DFT results

Calculations on In4PAsSb2 (space group P3m1) with PET-MAD-S 1.6 (machine-learned potential) yield a volume of 30.9 Å3/atom.
Calculations on Al1 N3 Sc2 (space group Immm) with MACE-MPA-0 (machine-learned potential) yield a volume of 10.5 Å3/atom.
With PBE+D3(BJ), we obtain for C1 O5 Sb2 (space group Imm2) (at 3 GPa) a volume of 12.6 Å3/atom.
Calculations on Cl1 F1 H1 Rb1 (space group Ima2) with DFT-PBEsol yield a volume of 21.3 Å3/atom.
With DFT (LDA), we obtain for Co1 H6 V2 Y1 (space group Amm2) a volume of 7.6 Å3/atom.
With SevenNet-l3i5 (machine-learned potential), we obtain for Al1 Ga1 O6 Sc2 (space group R3) (+1.2% biaxial strain in the (0001) plane) a volume of 10.7 Å3/atom.
Calculations on B2 Ni13 Y3 (space group P6/mmm) (+1.5% biaxial strain in the (0001) plane) with CHGNet 0.3.0 (machine-learned potential) yield a volume of 13.0 Å3/atom.
With PET-OMat-S (machine-learned potential), we obtain for Co3 Pt1 Si4 (space group R3) a volume of 11.8 Å3/atom.